Q: What does r2SCAN give for interstitial Cd diffusion in Ti₂AlN (P6₃/mmc, hexagonal)?
A: The μ(Cd) at the transition state is 0 μ_B, the V_rel (saddle point) is 18.0 Å^3, the shortest Cd–Al separation in the transition-state geometry is 2.35 Å and the shortest Cd–Ti separation in the transition-state geometry is 2.74 Å.